Calculated properties

At the HSE06 on r2SCAN geometries level, an O atom (neighbours In at 2.15 Å (which has 5 O), In at 2.16 Å (5 O), In at 2.16 Å (4 O), In at 2.52 Å (5 O); 2.48 Å from the defect) at an O vacancy holding one H (charge -1; as H on metal; the missing O was bonded to 3 In and 1 Ga; nearest metals In at 1.8 Å, Ga at 1.9 Å, In at 2.4 Å, In at 2.8 Å and In at 3.4 Å) in a-In–Ga–Zn–O with cation ratio In:Ga:Zn = 10:1:1 (remark: such values missed their lab check; a learned potential made the glass; it may ionize in a larger cell; metals trap two of the electrons, and in HSE06 such forms are almost never as stable as charge +1) shows a ¹⁷O QCC (C_Q) of 3.45 MHz and an asymmetry parameter of the nuclear quadrupole interaction of 0.50.

At the RPBE//r2SCAN+rVV10 level, the reaction SiH2Cl2 → SiH2Cl* + Cl* (dissociative adsorption) on clean TiN(100) (surface supercell of 1.16 nm²) (remark: not checked against measurements; its electronic state is in doubt) shows a binding energy before reaction (negative if bound) of -0.26 eV, an energy of the product relative to the separated reactants of -0.31 eV and an E(product, best site found) − E(separated reactants) of -0.71 eV.

According to PBE0-D3(BJ)//ωB97X-D3(BJ), the exit-channel complex of the protolysis PtF₆(g) + CH₃SH(g) → Pt(CH₃S)F₅(g) + HF(g) (S = 1) (remark: not checked against measurements; strong spin-orbit coupling is left out) has a H − H(separated reactants) at 298 K of -295.4 kJ/mol.

According to r2SCAN, an added boron atom in amorphous Ti₃₇Al₂₇C₃₆ (in one cell, at the highest saddle of the easiest endless path, with nearby atoms Al 2.06, Al 2.10, Ti 2.20, Al 2.31 Å away) (remark: a learned potential made the glass) has a lowest of three B normal-mode frequencies (imaginary), host fixed of 33 cm-1, a second-highest of the three vibrational frequencies of B in the frozen host of 486 cm-1 and a ν_max of the three B modes (host fixed) of 654 cm-1.

According to HSE06-D3(BJ)//r2SCAN+rVV10 with a CCSD(T) cluster correction, the reaction O-SiH(NMe2)2* + OH → O-SiH(NMe2)(NMeCH2)* + H2O (hydrogen abstraction by a radical; following O-H* + SiH(NMe2)3 → O-SiH(NMe2)2* + HNMe2; the grafted Si is bonded to one O of the surface) on (101) surface of α-cristobalite SiO₂ with 4.9 Q³ silanols per nm² (simulation cell of area 1.63 nm²) (remark: not checked against measurements; no saddle was found; the barrier from the intact adsorbed state is unknown) has a maximum rise in energy from any state to a later one on the full reaction and desorption profile of 0.70 eV.

According to harmonic transition-state theory on rev-vdW-DF2, the reaction H2O2* → 2 OH* on Mo(110) precovered with 1.8 CH2CHCHCH2 per nm² (1.12 nm² cell) (remark: this method missed its lab check on clean surfaces' barriers; the layer has a lower arrangement that the search missed; a lower path, on which other bonds change too, may exist; no saddle, as the path falls straight to the products; may be too fast, as any rise to the separated fragments isn't counted; a reactant or product has no intact minimum) has a log10 of the reverse reaction rate per site in s⁻¹ at unit coverages and 300 °C of -31.4.

At the rev-vdW-DF2//r2SCAN+rVV10 level, the reaction ZnEt* → Zn* + Et* (further dissociation; following ZnEt2 → ZnEt* + Et*; the grafted Zn is bonded to three Rh of the surface) on clean Rh(111) (surface supercell of 0.99 nm²) (remark: not checked against measurements; its electronic state is in doubt; r2SCAN+rVV10's magnetism here may be an artefact) shows a forward activation energy of 0.37 eV and a barrier for the reverse reaction of 0.25 eV.

According to RPBE on r2SCAN geometries, vacancy-mediated migration of Au in rhodium silicide (RhSi) (No. 62) (substitutional on the Rh site, paired with a Rh vacancy, b < a < c setting) (remark: the same calculation in r2SCAN missed its lab check; an upper bound) has an activation energy of diffusion at a fixed vacancy concentration of 2.47 eV.

At the PBEsol on HSE06 geometries level, Ca on Hf's site next to W on Hf's site in monoclinic HfO2 (P21/c) (charge +1, spin 1/2, about C1 symmetry) (remark: this charge is never the stable one) shows a sum of Ca atomic spin populations of 0.00 electrons, a sum of Hf atomic spin populations of -0.04 electrons, a sum of O atomic spin populations of 1.04 electrons and a sum of W atomic spin populations of 0.00 electrons.

At the RPBE//rev-vdW-DF2 level, CH3NCH2 adsorbed on Si-terminated NbSi2(10-12) precovered with 13.7 Si per nm² (1.53 nm² cell) (remark: the same calculation in rev-vdW-DF2 missed its lab check on clean surfaces; the surface itself rearranges; the layer rearranges into a lower form than its reference) shows an Ead (negative = bound) of -0.96 eV and an adsorption energy relative to that on the clean surface (positive = destabilized) of -0.09 eV.

At the PBEsol (partly with r2SCAN force constants) + T-matrix and Boltzmann transport level, Er incorporated on the Si sublattice (Er_Si) in 4H-SiC (1×10²⁰ defects per cm³ on Si k sites of the 4H polytype, +1 charge state, 2 unpaired electrons each, excluding scattering by free carriers, orientationally averaged) (remark: the same calculation in r2SCAN missed its lab check on dopants that give free carriers; the defect's scattering is probably a little low; leaves out scattering by the defect's spin or reorientation; rough, as its electronic state depends on the k-points; sensitive to a small gap between the defect's levels) shows a lattice thermal conductivity at 300 K with defect scattering from force-constant changes only of 160 W/m-K.

According to PBEsol on HSE06 geometries, a complex of vanadium at an interstitial site and Au at a substitutional site in diamond cubic Si (No. 227) (charge +1, spin 1/2, about C2v symmetry, nucleus: Si with 3 Si at 2.33 to 2.36 Å and 1 Au at 2.40 Å, 4.65 Å from the atom with the most spin, mean of 2 alike) (remark: the ground state is unsure; may be spin-contaminated; rough, as it's sensitive to the k-mesh; the isotropic part lacks core polarization) has a ²⁹Si isotropic hyperfine coupling constant of 26.7 MHz and a ²⁹Si anisotropic HFCC A_aniso (A∥ = A_iso + 2A_aniso) of 10.5 MHz.

According to HSE06-D3(BJ)//r2SCAN+rVV10, the reaction Bi (adatom) + As (top layer) → Bi (top layer) + As (adatom) (an adatom's exchange into the top layer) on clean InAs(110) (1.57 nm² cell) (remark: not checked against measurements) has a forward activation energy of 0.88 eV and a reverse barrier relative to an intermediate state of 0.52 eV.

At the harmonic transition-state theory on optB88-vdW//rev-vdW-DF2 level, the reaction Pt(Cp)* → Pt* + (Cp)* on Pt(111) (remark: the same calculation in rev-vdW-DF2 missed its lab check on barriers) shows a decadic logarithm of the forward rate coefficient in s⁻¹ at 200 °C of 5.3, a decadic logarithm of the forward rate coefficient in s⁻¹ at 300 °C of 6.3, a decadic logarithm of the forward rate coefficient in s⁻¹ at 400 °C of 7.0 and a log10 of the reverse reaction rate per site in s⁻¹ at unit coverages and 300 °C of 8.9.

According to DD-r2SCAN, a complex of an O vacancy and N incorporated on the O sublattice (V_O–N_O) in beta-Ga₂O₃ (4-fold Ga-coordinated O site (mean distance 2.01 Å) and 3-fold Ga-coordinated O site (mean distance 1.87 Å), total magnetic moment 0 μB for q = +3 and 1 μB for q = +2) (remark: a lower electronic state was found; the pair isn't bound at some charges; the host also self-traps holes; from an extrapolated curve; such barriers missed their lab check, and real ones can be far lower) has an activation barrier for capture of a hole at charge +2, Marcus model of 0.28 eV.

At the r2SCAN level, In dissolved in tantalum nitride (TaN) (No. 189) (chemical potentials bounded by the elemental phases or spontaneous vacancy formation, competing compounds not considered) (remark: not checked against measurements; may not be converged with the cell's size; this route is in doubt) shows an activation energy for interstitial diffusion at equilibrium under Ta-rich conditions, referenced to the most stable site of 10.81 eV and an activation energy for interstitial diffusion at equilibrium under N-rich conditions, referenced to the most stable site of 13.51 eV.

At the r2SCAN level, N replacing O, with added H, close to the interface of the a-SiO₂/a-InGaZnO₄ heterostructure, model no. 2 (z = 6.4 Å into amorphous InGaZnO₄, with z = 0 at interface 1) (remark: one site in one model; shallow levels aren't counted; includes a wider rearrangement of the stack; its depth differs with its charge) shows an equilibrium trap charge state with EF at Ev of a-InGaZnO₄ of 5 e and a stable defect charge for the Fermi level at the bottom of the conduction band of amorphous InGaZnO₄ of 0.00 e.

According to r2SCAN with HSE06 band edges, Re incorporated on the Al sublattice (Re_Al) in ordered In₀.₅Al₀.₅P (No. 115) (optimal growth conditions for doping, Re at -0.13 eV and Al at -0.83 eV on a chemical-potential scale where the pure elements are 0) (remark: an unsure finite-size correction; not checked against measurements) has a formation energy at the VBM for charge state -3 of 9.64 eV.

At the ωB97M-V/SMD//B3LYP-D4 level, the first TS of aqueous H₂SO₅-mediated Si-Si bond oxidation in the silicon model cluster SiH₂(OH)-SiH₃ (3 further explicit waters, etchant at 1 mol/L, its parts already together, multistep oxidation; at this point: Si-O forms and H transfer) shows a Wiberg bond index (WBI) for the Si-Si bond to the departing group of 0.96, an intrinsic atomic orbital (IAO) charge on the Si center of 0.85 e, a net atomic charge of the leaving Si from IAO population analysis of 0.35 e and a Si-O WBO (bond being formed) of 0.27.

According to PBEsol on r2SCAN+rVV10 geometries, a free-standing (111) slab of monoclinic (P21/c) Hf₀.₅Zr₀.₅O₂ with 6 cation layers (Hf and Zr in alternate planes, bare, doped with 1 Ge for Hf per 49 Å² cell, dopants in the second cation layer) (remark: the same calculation in r2SCAN+rVV10 missed its lab check) has an E_seg of Ge from mid-film, negative = favorable of -0.396 eV per Ge.

At the r2SCAN on rescaled RPBE geometries level, Br at an interstitial site (Brᵢ) in Co (No. 225) (ferromagnetic, preferred site, Br reference: Br₂(g)) (remark: not checked against measurements; the small cell strains the interstitial, raising its energy; this functional tends to overestimate metals' moments) shows an E_sol (no ZPE) of 7.07 eV and an E_sol incl. RPBE ZPE of 7.10 eV.

According to r2SCAN+rVV10, Ag substituting for Al at the coincidence interface of Al-terminated θ-CuAl2(001) with two sheets of graphene (most stable site, one solute atom per 1.08 nm², matched at 3:20 surface cells, rotated by 15°, graphene strained by 3.5% and -0.4%) (remark: an idealized interface, with no sites tried inside the graphene) has a nearest Cu neighbor distance of the Ag solute of 2.62 Å, a nearest Al neighbor distance of the Ag solute of 2.65 Å, a nearest C neighbor distance of the Ag solute of 3.27 Å, a Bader charge on the Ag solute atom of -0.41 e and a Voronoi cell volume of the Ag solute of 20.6 Å3.

At the r2SCAN level, an O atom (bonded to 1 Ga and 2 Zn; 3.49 Å from the defect) at an O vacancy (charge 0; the missing O was bonded to 1 In, 1 Ga and 1 Zn; nearest metals Ga at 1.7 Å, Zn at 1.9 Å, In at 2.4 Å, Zn at 3.0 Å and Zn at 3.5 Å) in a-In–Ga–Zn–O with cation ratio In:Ga:Zn = 4:2:3 (remark: such values missed their lab check; a learned potential made the glass) shows a ¹⁷O QCC (C_Q) of 3.40 MHz and an asymmetry parameter of the nuclear quadrupole interaction of 0.72.

According to PBEsol on rescaled r2SCAN geometries, a freestanding 2.9-nm-thick (100)-oriented thin film of tantalum carbide (TaC) (No. 225) (13-layer slab at 300 K, current in the [011] direction) (remark: not checked against measurements) has a width-normalised ballistic conductance for a chemical potential shift of -0.2 eV of 35.2 G₀/nm, a width-normalised ballistic conductance for a chemical potential shift of -0.1 eV of 37.0 G₀/nm, a width-normalised ballistic conductance for a chemical potential shift of +0.1 eV of 40.5 G₀/nm and a width-normalised ballistic conductance for a chemical potential shift of +0.2 eV of 41.7 G₀/nm.

According to ωB97X-D3(BJ), the bimolecular gas-phase abstraction step CH₃ + VCl₄ → CH₃Cl + VCl₃ has a distance between the newly bonded C and Cl atoms in the second product of 1.77 Å, a C–Cl Mayer bond order in the second product (new bond) of 0.97 and a Hirshfeld (stockholder) charge on the second product's C atom of -0.08 e.

According to r2SCAN, a C vacancy with added 2 H near the interface of SiO2 on the polar faces of 4H-SiC (depth 3.8 Å in the 4H-SiC, SiO₂ on Si-face (0001), interface 1) (remark: one site in one model; not checked against measurements) has a total energy gain from adding 2 free H atoms, charge state +2 throughout of 5.02 eV, a total energy gain from adding 2 free H atoms, charge state +1 throughout of 5.03 eV, a total energy gain from adding 2 free H atoms, charge state 0 throughout of 5.11 eV, a total energy gain from adding 2 free H atoms, charge state -1 throughout of 4.72 eV, a total energy gain from adding 2 free H atoms, charge state -2 throughout of 4.39 eV and a binding energy (positive if bound) relative to 2 free H atoms (Fermi level at the VBM of 4H-SiC) of 5.02 eV.

At the HSE06 level, a vacant Si site near the SiO₂/Si(001) interface (structural model 3) (Δz = 4.9 Å into Si from interface 1, site with coordination 4 (all Si)) (remark: one site in one model; a nearby site is lower; a lower state of another sort isn't counted; this method missed its lab check) shows a defect level (-1/-2) above EV of silicon of 0.82 eV, a thermodynamic transition level (-1/-2), energy below the conduction band minimum of Si of 0.31 eV, a Fermi level above the amorphous SiO₂ VBM at which charge states -1 and -2 have equal formation energy of 4.23 eV and an EC − Et (-1/-2, a-SiO₂) of 3.24 eV.

At the r2SCAN on r2SCAN+rVV10 geometries level, a C atom (in CH2; bonded to 2 H, and to 3 W of the surface) of the adsorbed product of the step Me* → CH2* + H* (earlier: Me is adsorbed alone) on bare W(110) (coverage 0.88 per nm²) (remark: the product may have lower forms) shows a Bader charge on C in the ground state of -0.97 e, a Bader charge on core-ionised C, counting the hole's positive charge of -1.41 e and a Bader electrons gained by the adsorbate upon core-hole creation (overestimates the charge transfer) of 0.81.

According to harmonic transition-state theory on rev-vdW-DF2, dissociation of adsorbed SiH₃CH₃ into adsorbed CH₃ and SiH₃ on the Si-terminated (112) surface of tetragonal MoSi₂ carrying 16.9 F atoms per nm² (A = 1.24 nm²) (remark: this method missed its lab check on clean surfaces' barriers; the surface itself rearranges; the layer has a lower arrangement that the search missed; the layer rearranges into a higher form than its reference, and a lower one may exist; may include a further rebuilding of the surface) has a decadic logarithm of the forward rate coefficient in s⁻¹ at 200 °C of -26.9, a decadic logarithm of the forward rate coefficient in s⁻¹ at 300 °C of -20.4 and a decadic logarithm of the forward rate coefficient in s⁻¹ at 400 °C of -15.8.

At the r2SCAN level, a Zn atom (bonded to 4 O; 3.82 Å from the defect) at an O vacancy holding one H (charge +1; as H on metal; the missing O was bonded to 1 In and 3 Zn; nearest metals Zn at 1.8 Å, In at 2.1 Å, Zn at 2.5 Å, Zn at 2.6 Å and Zn at 2.9 Å) in amorphous indium-zinc oxide (1:3 In:Zn) (remark: such values missed their lab check; a learned potential made the glass; the sign means little, as η is near 1) shows a zinc-67 quadrupolar coupling C_Q of -15.2 MHz and an asymmetry parameter of the nuclear quadrupole interaction of 0.94.

At the ωB97X-D3(BJ) level, the transition state of the gas-phase silylation SiH3N(CH3)2 + Si2Cl6 → CH3N(CH3)SiH2SiCl3 + SiHCl3 (singlet path) shows a length of the developing silicon–hydrogen bond of 1.52 Å and a Mayer bond order (MBO) of the Si–H bond being formed of 0.63.

According to ωB97M-V/C-PCM//B3LYP-D4, Si–O bond rupture on acid hydrolysis of Si(OH)₃-OH with H₃O⁺ in aqueous medium (2 additional explicit H₂O, etchant at 1 mol L⁻¹, associative reaction path) (remark: this method missed its lab check; probably too high, as the hydronium must stay beside the bond) has a complexation free energy at 25 °C (reactant complex minus separated reactants) of 27.5 kJ/mol, a Gibbs energy of activation Δ‡G for TS1 measured from the isolated reactants (formation of the Si-O bond, 25 °C) of 47.4 kJ/mol, a G_rel of the intermediate (adduct, 25 °C, separated reactants as reference) of 46.8 kJ/mol, a free-energy change from the separated reactants to the second transition state (Si–O bond scission accompanied by hydrogen transfer) at 25 °C of 53.8 kJ/mol and a relative Gibbs energy of the post-reaction complex (25 °C, separated reactants as zero) of 27.3 kJ/mol.